First-principles data

DFT-r2SCAN gives orthorhombic CdSb2 (No. 33) a mean electron mass of 0.13 electron masses. PBE0 gives Ba3SeTe2 (P-3m1) a theoretical band gap of 3.1 eV. DFT-r2SCAN gives orthorhombic Sr2AuSb (No. 38) a volume of 32 Å³ per atom. DFT-r2SCAN gives AgTeO (P1) (-2% biaxial strain in the (001) plane) a static permittivity of 16.